Simulation summary

HLE16 gives a Sb-on-Zn substitution (Sb_Zn) in Mg2HgZnS4 (I-42m, no. 121) (1-in-5 replacement) a maximum spin magnetic moment on a single atom of 0.309 μ_B.

r2SCAN meta-GGA gives Mg23MnB8N24 (I4mm, no. 107) a maximum spin magnetic moment on a single atom of 3.937 μ_B.

r2SCAN meta-GGA gives MgCr3VS8 (R3m) a maximum spin magnetic moment on a single atom of 2.960 μ_B.

LC-ωPBE gives a neutral Na monovacancy (V_Na) in NaH3O2 (Pbca, no. 61) (48 atoms/cell) (remark: doubtful: differences from other cells or methods may come from unequal k-meshes, smearings or other settings) a maximum spin magnetic moment on a single atom of 0.393 μ_B.